First-principles data

formula & symmetry & case & method & calculated band gap Eg [eV] \\
\hline
Ni6MgGe6(10-11) surface & P6/mmm & 7.6 Å film & HISS & 0.00 \\